DFT results

## AsTeSe4 (C2/m)
r2SCAN+rVV10 results
E_f: 0.01 eV atom⁻¹

## CuMo0.25W0.75O4 (P-1), random mixed crystal
r2SCAN meta-GGA results
E_f: -1.76 eV atom⁻¹

## Cu4Ga3AlSe8 (P1)
r2SCAN meta-GGA results
E_f: -0.62 eV atom⁻¹

## YCo0.25V0.75O3 (Pnma), random mixed crystal
r2SCAN+U results
E_f: -3.14 eV atom⁻¹